Task: estimate the MACE-MPA-0 (machine-learned potential) result for the (10-10) surface of YScIr in P-62m (18.3 Å film).
Answer: surface energy 1.1 J/m²

Q: What does r²SCAN give for Ni$_2$CuAl$_4$(010) in No. 38 (t$_{film}$ = 4.1 Å)?
A: The surface energy is 2.1 J/m².

Q: What does optB88-vdW give for Mg$_3$Rh$_2$Zn$_4$(100) in No. 12 (t$_{film}$ = 8.3 Å) (remark: doubtful: it includes the strain energy of another functional's geometry)?
A: The surface energy is 1.6 J/m².

Q: What does r2SCAN+rVV10 give for Zr$_2$CoSi$_2$(001) in No. 12 (t$_{film}$ = 8.2 Å)?
A: The surface energy is 2.3 J/m².